First-principles data

formula, symmetry, system, experiment, method, remark, result
CaMnPt6Al2, "I4/mmm, #139", -, -, r2SCAN, -, shear modulus of elasticity 51 GPa; Young's modulus (Y) 138 GPa
Na2SnSe3, "Cmc2_1, #36", -, -, r2SCAN+rVV10, -, bulk modulus K 24 GPa
V28O43, P2, -, -, "a learned potential, on slabs that it relaxed and DFT didn't", -, "Wulff-averaged surface energy from slabs optimized by a machine learning interatomic potential without DFT relaxation 0.89 J/m2; percentage area of the dominant form in the equilibrium habit, from slabs optimised with a machine-learned interatomic potential and not DFT 62 %; flatness of the Wulff construction from slabs optimized with a machine-learned interatomic potential and not with DFT 2.99; elongation of the equilibrium crystal shape from slabs relaxed with a machine-learned potential rather than DFT 1.03; sphericity Ψ of the Wulff construction from slabs optimized with a machine-learned interatomic potential and not with DFT 0.72"
In3Ga4O9(AsO4), "R-3, #148", -, -, r2SCAN+rVV10, -, shear modulus of elasticity 59 GPa; Young's modulus (Y) 155 GPa
LaFe4Co5Si4, I4/mcm, -, -, r2SCAN, -, ρ 7.23 g/cc; energy relative to the most stable decomposition products 120 meV/atom; cohesive energy of the solid 4.98 eV per atom; DOS at the Fermi level 0.64 per eV per atom
BiAlB2O6, C2/c, -, -, r2SCAN, -, ρ 6.49 g/cc; energy relative to the most stable decomposition products 106 meV/atom; cohesive energy of the solid 5.88 eV per atom
Mo5Ge3, "I4/mcm, #140", -, -, r2SCAN, -, formation enthalpy -0.10 eV per atom
ordered PtTe1.5S0.5, "P6_3mc, #186", -, -, r2SCAN+rVV10, -, shear modulus of elasticity 26 GPa; Young's modulus (Y) 66 GPa
Sc15VRu8OsPt7, "Cm, #8", -, -, r2SCAN, -, formation enthalpy -0.92 eV per atom
Na2HI, P3121, no spin, -, r2SCAN+rVV10, -, formation enthalpy -0.84 eV per atom
Ni6RhCu, "Fm-3m, #225", -, -, r2SCAN, -, maximum local magnetic moment 0.78 μ_B; μ0M 0.66 T; abs(P(EF)) 68 %; energy change from FM to the most stable non-FM ordering 42 meV per magnetic atom
HgAl2SiAs4, "I2_12_12_1, #24", -, -, r2SCAN+rVV10, -, magnetic moment per atom 0.00 μ_B/atom
MgScTa2N4, "P-3m1, #164", (10-13) face, -, r2SCAN, -, specific surface energy 2.31 J/m2
Cs2WO4, Pnma, (100) surface, -, r2SCAN+rVV10, -, specific surface energy 0.37 J/m2
Na2Ba4C12H7, "P-6m2, #187", -, -, r2SCAN+rVV10, -, bulk modulus K 77 GPa
ZnSO4, Cmcm, -, -, HSE06, or more, smallest HSE06 direct gap between the first and second conduction bands near the band edge 3 eV
Ga7Al8SbAs16, "R3m, #160", -, -, r2SCANh, -, calculated Eg 0.19 eV
double perovskite Ba2CaIrO6, -, -, -, r2SCAN, -, ρ 6.83 g/cc; energy relative to the most stable decomposition products -96 meV/atom; cohesive energy of the solid 5.43 eV per atom
Ho3Pt2, R-3, (10-10) surface, -, r2SCAN, -, specific surface energy 1.14 J/m2
Nb3Cd, "P4/nmm, #129", -, -, r2SCAN, -, formation enthalpy 0.08 eV per atom
Nb4C2SeCl2, "R3m, #160", -, -, optB86b-vdW, -, magnetic moment per atom 0.00 μ_B/atom
NaLiMgGeSe4, I-4, -, -, r2SCAN+rVV10, -, mean atomic volume 24.9 A^3/atom
TiB4, "C2/m, #12", -, -, r2SCAN, -, ρ 3.71 g/cc; cohesive energy of the solid 6.27 eV per atom; DOS at the Fermi level 0.254 per eV per atom
Li3Pd2H3, "Pmmm, #47", -, -, r2SCAN, -, formation enthalpy -0.38 eV per atom
kotoite-type Mg3(BO3)2, -, ion: Mn2+, -, "r2SCAN+U, scaled to measurement", -, Mn²⁺ emission energy (r2SCAN+U) 1.80 eV
Li2CdSiSe4, Pnma, Ag on Cd's site, -, "the study of a defect (r2SCAN, against HSE06's band edges, with one trapped carrier's self-interaction removed)", -, defect formation enthalpy at mid-gap EF under the growth conditions most favourable to the defect 0.13 eV
Sr3Hg12TeS14, "C2, #5", -, -, HSE06 with spin-orbit coupling, -, spin splitting at the bottom of the conduction band with the HSE06 hybrid functional 0.000 meV; HSE06 k-linear spin-splitting coefficient at the CBM 0.13 eV Å; Rashba contribution to the spin texture at the conduction band edge (HSE06) 35 %; single-axis share of the spin texture at the conduction band minimum in HSE06 68 %; overall uniaxial spin fraction at the conduction band minimum in HSE06 68 %; valence-band-edge valley splitting calculated with HSE06 0.000 meV
ordered Pd2In0.5Al0.5, "Pmn2_1, #31", -, -, r2SCAN+rVV10, -, mean atomic volume 15.3 A^3/atom
Y5Si3, "I4/mcm, #140", -, "Y5Si3 (D8_8, P63/mcm): density 4.5 g/cm³", r2SCAN, -, ρ 4.52 g/cc; energy relative to the most stable decomposition products 63 meV/atom; cohesive energy of the solid 5.05 eV per atom; DOS at the Fermi level 0.93 per eV per atom
SrGaSbO, "P6_3mc, #186", -, -, "the study of doping limits (r2SCAN+rVV10, against HSE06's band edges)", -, p-type dopability limit above the valence band edge -0.92 eV; E_CBM − E_pin for n-type doping 0.08 eV
Sc3Ti6N8, P-31m, -, -, r2SCAN, -, formation enthalpy -1.96 eV per atom
Cr2GeN, "Cmcm, #63", neutral nitrogen vacancy, -, r2SCAN, -, change in net magnetic moment per vacancy 0.00 μ_B